Formula & Symmetry & Theory & Remark & Result \\
\hline
Ga2Al4As5P & P3m1 & PET-OMat-S (machine-learned potential) & - & C44 33.90 GPa; polycrystalline Poisson's ratio ν (Hill average) 0.246; estimated Vickers hardness (empirical correlation) 6.078 GPa; longitudinal wave speed c$_L$ in a polycrystal 5.531 km s⁻¹; polycrystalline transverse sound velocity 3.211 km s⁻¹; Θ$_D$ (elastic) 372.2 K \\
In$_4$Al$_2$PSb$_5$ & P3m1, no. 156 & PET-OMAD-S (machine-learned potential) & - & C44 18.50 GPa; polycrystalline Poisson's ratio ν (Hill average) 0.303; estimated Vickers hardness (empirical correlation) 3.163 GPa; longitudinal wave speed c$_L$ in a polycrystal 3.795 km s⁻¹; polycrystalline transverse sound velocity 2.018 km s⁻¹; Θ$_D$ (elastic) 213.7 K \\
Fe$_3$Pt$_{12}$Al & P4/mmm, no. 123 & PET-OMat-S (machine-learned potential) & not the ground state & C44 98.79 GPa; polycrystalline Poisson's ratio ν (Hill average) 0.335; longitudinal wave speed c$_L$ in a polycrystal 4.190 km s⁻¹; polycrystalline transverse sound velocity 2.086 km s⁻¹; Θ$_D$ (elastic) 283.1 K \\
Sc$_2$CoSn & P4/mmm, no. 123 & MACE-MPA-0 (machine-learned potential) & - & C44 34.28 GPa; polycrystalline Poisson's ratio ν (Hill average) 0.306; longitudinal wave speed c$_L$ in a polycrystal 4.765 km s⁻¹; polycrystalline transverse sound velocity 2.517 km s⁻¹; Θ$_D$ (elastic) 313.7 K \\
ScMnGe & P4/nmm & DFT-r2SCAN & doubtful & C44 65.15 GPa; orbital magnetic moment of the most magnetic element 0.009 Bohr magnetons; polycrystalline Poisson's ratio ν (Hill average) 0.202; longitudinal wave speed c$_L$ in a polycrystal 5.842 km s⁻¹; polycrystalline transverse sound velocity 3.569 km s⁻¹; Θ$_D$ (elastic) 448.9 K \\
Ta$_4$Co$_5$ & I4/mmm, no. 139 & EAM (force field) & - & C44 120.9 GPa; polycrystalline Poisson's ratio ν (Hill average) 0.351; longitudinal wave speed c$_L$ in a polycrystal 4.625 km s⁻¹; polycrystalline transverse sound velocity 2.216 km s⁻¹; Θ$_D$ (elastic) 312.0 K \\
Mg2Hg2SeTe3 & P3m1 & MACE-MPA-0 (machine-learned potential) & - & C44 10.91 GPa; polycrystalline Poisson's ratio ν (Hill average) 0.333; longitudinal wave speed c$_L$ in a polycrystal 3.044 km s⁻¹; polycrystalline transverse sound velocity 1.523 km s⁻¹; Θ$_D$ (elastic) 156.4 K \\
Ti2ZrCo3 & P4/mmm & MACE-MPA-0 (machine-learned potential) & - & C44 34.16 GPa; polycrystalline Poisson's ratio ν (Hill average) 0.366; longitudinal wave speed c$_L$ in a polycrystal 5.433 km s⁻¹; polycrystalline transverse sound velocity 2.495 km s⁻¹; Θ$_D$ (elastic) 346.2 K \\